| crystal | space group | theory | Cd–neighbour distance averaged over the 7 closest atoms [angstrom] | Zn–neighbour distance averaged over the 7 closest atoms [angstrom] |
|---|---|---|---|---|
| K2Na2Zn3CdBi2Sb2 | Cm | DFT-r2SCAN | 3.033 | 3.112 |